| crystal | space group | system | theory | remark | result |
|---|---|---|---|---|---|
| sapphire (Al2O3) | - | La_Al-C_O complex, charge -1, spin 1/2, about C1 symmetry, nucleus: Al with 5 O at 1.88 to 2.06 Å and 1 C at 1.89 Å, 1.89 Å from the atom with the most spin | PBEsol on HSE06 geometries | - | quadrupole coupling constant CQ(²⁷Al) -14.8 MHz; net unpaired spin inside the atomic Voronoi polyhedron 0.012 electrons |
| AlN | - | Zn_Al-Zn_Al complex, charge +1, spin 3/2, about Cs symmetry, nucleus: Al with 4 N at 1.87 to 1.91 Å, 1.91 Å from the atom with the most spin, mean of 2 alike, the lower in isotropic coupling's size of 2 such | PBEsol on HSE06 geometries | - | quadrupole coupling constant CQ(²⁷Al) 4.06 MHz; net unpaired spin inside the atomic Voronoi polyhedron 0.001 electrons |
| GaN | - | Mn_Ga-Al_Ga complex, charge -1, spin 5/2, about C1 symmetry, nucleus: Al with 4 N at 1.85 to 1.91 Å, part of the defect, 3.18 Å from the atom with the most spin | PBEsol on HSE06 geometries | - | quadrupole coupling constant CQ(²⁷Al) -3.70 MHz; net unpaired spin inside the atomic Voronoi polyhedron 0.016 electrons |
| m-HfO2 | - | W_Hf-Al_Hf complex, charge 0, spin 1/2, about C1 symmetry, nucleus: Al with 6 O at 1.85 to 2.18 Å, part of the defect, 3.8 Å from the atom with the most spin | HSE06 | - | quadrupole coupling constant CQ(²⁷Al) -4.22 MHz; electric field gradient asymmetry parameter 0.49; net unpaired spin inside the atomic Voronoi polyhedron 0.001 electrons |
| beta-Si3N4 | P63/m | Si_N-Al_Si complex, charge +1, spin 1/2, on the N site with 3 Si at a mean 1.73 Å, about C1 symmetry, nucleus: Al with 3 N at 1.77 to 1.79 Å and 1 Si at 2.49 Å, part of the defect, 2.49 Å from the atom with the most spin | r2SCAN on HSE06 geometries | this charge is never the stable one | quadrupole coupling constant CQ(²⁷Al) 23.4 MHz; net unpaired spin inside the atomic Voronoi polyhedron 0.092 electrons |
| cubic Y2O3 | Ia-3 | Al on Y's site next to a vacancy of O, charge +1, spin 1/2, on the Y site with 6 O at a mean 2.28 Å, about C1 symmetry, nucleus: Al with 4 O at 1.83 to 1.88 Å, part of the defect, 3.72 Å from the atom with the most spin | PBEsol on HSE06 geometries | - | quadrupole coupling constant CQ(²⁷Al) 3.44 MHz; net unpaired spin inside the atomic Voronoi polyhedron 0.026 electrons |